Calculated properties

compound & space group & method & remark & mixing energy relative to Ca$_2$NbN$_3$ and Mg$_2$NbN$_3$ in the C2/c structure [meV atom⁻¹] \\
\hline
CaMgNbN3 & C2 & SevenNet-0 (machine-learned potential) & doubtful: the cell and its end members may not have kept one structure & 56.52 \\